First-principles data

| Crystal | Symmetry | Method | E_mix (ref. LaIr3 and CeIr3, both R-3m) [meV atom⁻¹] |
|---|---|---|---|
| Ce2 Ir9 La1 | R3m, #160 | r2SCAN | 7.175 |